Calculated properties

We ran HSE06 ΔSCF on r2SCAN+rVV10 geometries on an I atom (bonded to Hf, and to Al of the surface; one of 3 alike) of intact adsorbed HfI4 on bare α-Al2O3(0001) (coverage 0.73 per nm²) (remark: its lab check passed, but had no case like this; at best metastable, as a reacted form is lower) and found that its core-level I 3d5/2 binding energy (from the vacuum level of the adsorbate-free surface, calibrated to one measured line) is 624.95 eV.
When an I atom (bonded to Ge of the surface) of reacted SiH2I2 (split into H2ISi (on Ge) and I (on Ge)) on bare Ge(100), with buckled dimers (p(2×2)) (coverage 0.78 per nm²) is calculated with HSE06 ΔSCF on r2SCAN+rVV10 geometries (remark: its lab check passed, but had no case like this; other products may be lower), the core-level I 3d5/2 binding energy (from the vacuum level of the adsorbate-free surface, calibrated to one measured line) is 624.02 eV.
When an I atom (bonded to Ga; one of 3 alike) of gaseous gallium triiodide (GaI3) (isolated molecule) is calculated with HSE06 ΔSCF on r2SCAN+rVV10 geometries (remark: its lab check passed, but lacked some of these elements), the core-level I 3d5/2 binding energy (from the vacuum level, calibrated to one measured line) is 626.51 eV and the core-level I 3d5/2 binding-energy shift (relative to I bonded to H in gaseous HI) is -1.05 eV.
When an I atom (bonded to Ta; I-Ta 2.65 Å; one of 3 alike) of gaseous tantalum pentaiodide (TaI5) (isolated molecule) is calculated with r2SCAN ΔSCF on r2SCAN+rVV10 geometries (remark: its lab check passed, but lacked some of these elements), the core-level I 3d5/2 binding energy (from the vacuum level, calibrated to one measured line) is 626.17 eV, the core-level I 3d5/2 binding-energy shift (relative to I bonded to H in gaseous HI) is -1.39 eV, the initial-state part of the I 3d5/2 shift (relative to I bonded to H in gaseous HI) is 0.20 eV and the final-state (screening) part of the I 3d5/2 shift (relative to I bonded to H in gaseous HI) is -1.59 eV.
We ran PBEsol ΔSCF on r2SCAN+rVV10 geometries on an I atom (bonded to Hf, and to 3 Ir of the surface) of intact adsorbed HfI4 on pristine Ir(111) (coverage 0.98 per nm²) (remark: its lab check passed, but had no case like this; partly dissociated, with a bond stretched by over 18%; at best metastable, as a reacted form is lower) and found that its core-level I 3d5/2 binding energy (from the Fermi level, calibrated to one measured line) is 620.04 eV.
We ran HSE06 ΔSCF on r2SCAN+rVV10 geometries on an I atom (bonded to Si; one of 4 alike) of gaseous silicon tetraiodide (SiI4) (isolated molecule) and found that its core-level I 3d5/2 binding energy (from the vacuum level, calibrated to one measured line) is 626.53 eV and its core-level I 3d5/2 binding-energy shift (relative to I bonded to H in gaseous HI) is -1.03 eV.
When an I atom (bonded to Hf, and to Hf of the surface; one of 3 alike) of intact adsorbed HfI4 on hydroxylated (-111) surface of monoclinic HfO2 with 2.3 terminal and 2.3 bridging OH groups per nm² (coverage 0.76 per nm²) is calculated with r2SCAN ΔSCF on r2SCAN+rVV10 geometries (remark: its lab check passed, but had no case like this; at best metastable, as a reacted form is lower; a bond of the surface opens), the core-level I 3d5/2 binding energy (from the vacuum level of the adsorbate-free surface, calibrated to one measured line) is 624.72 eV.
When an I atom (bonded to C, and to 2 Cu of the surface) of intact adsorbed CH3I on pristine Cu(111) (coverage 1.14 per nm²) is calculated with RPBE ΔSCF on r2SCAN+rVV10 geometries (remark: its lab check passed, but had no case like this), the core-level I 3d5/2 binding energy (from the Fermi level, calibrated to one measured line) is 620.54 eV.
When an I atom (bonded to Hf; one of 4 alike) of intact adsorbed HfI4 on Si(100)-2×1 surface saturated with H–Si–Si–OH dimers, all oriented the same way within a row (coverage 0.85 per nm²) is calculated with HSE06 ΔSCF on r2SCAN+rVV10 geometries (remark: its lab check passed, but had no case like this), the core-level I 3d5/2 binding energy (from the vacuum level of the adsorbate-free surface, calibrated to one measured line) is 624.13 eV.
When an I atom (bonded to In of the surface; accepting 2 H bonds from O) of reacted SiH2I2 (split into SiH2 (on O), I (on Zn) and I (on In)) on amorphous InGaZnO4 with 6.9 OH per nm² (coverage 0.86 per nm²) is calculated with r2SCAN ΔSCF on r2SCAN+rVV10 geometries (remark: its lab check passed, but had no case like this; one small patch, and a learned potential made the glass; the surface is metastable, as it has a lower form; other products may be lower), the core-level I 3d5/2 binding energy (from the vacuum level of the adsorbate-free surface, calibrated to one measured line) is 624.48 eV.
When an I atom (bonded to Si) of intact adsorbed SiH2I2 on a-Si3N4 with 4.3 NH2 sites and 4.3 NH sites per nm² of surface (coverage 0.86 per nm²) is calculated with r2SCAN ΔSCF on r2SCAN+rVV10 geometries (remark: its lab check passed, but had no case like this; one small patch, and a learned potential made the glass; the surface is metastable, as it has a lower form; partly dissociated, with a bond stretched by over 18%), the core-level I 3d5/2 binding energy (from the vacuum level of the adsorbate-free surface, calibrated to one measured line) is 623.92 eV.
We ran RPBE ΔSCF on r2SCAN+rVV10 geometries on an I atom (bonded to 3 Ru of the surface; one of 2 alike) of reacted SiH2I2 (split into Si (on Ru), 2 × H (on Ru) and 2 × I (on Ru)) on pristine Ru(0001) (coverage 0.99 per nm²) (remark: its lab check passed, but had no case like this; other products may be lower) and found that its core-level I 3d5/2 binding energy (from the Fermi level, calibrated to one measured line) is 619.96 eV.